With r²SCAN, we obtain for a Ga atom (with a share of the trapped electrons; neighbours O at 1.89, 1.90 and 1.91 Å; nearest metal Ga at 2.37 Å; 2.28 Å from the defect) at interstitial H (charge -1; as a hydroxyl; nearest metals Ga at 2.3 Å, Ga at 2.6 Å, In at 2.9 Å, Ga at 2.9 Å and Zn at 3.0 Å) in amorphous InGaZnO4 (cooled at 270 K/ps) (remark: such values missed their lab check; a learned potential made the glass; metals trap two of the electrons, and in HSE06 such forms are almost never as stable as charge +1; includes a lasting rearrangement of the glass) a C_Q(⁷¹Ga) of -17.6 MHz and a ηQ of 0.29.